Computed values

- Yb₂O₂CN₂ (P3̄m1), T/K = 600: r²SCAN median MFP of heat-carrying phonons 11 nm, median speed of heat-carrying phonons 2.5 km/s, median τ of heat-carrying phonons 4.1 ps
- MnGeO₄ (Cmmm), T/K = 600: r2SCAN+U median MFP of heat-carrying phonons 25 nm, median speed of heat-carrying phonons 4.7 km/s, median τ of heat-carrying phonons 4.8 ps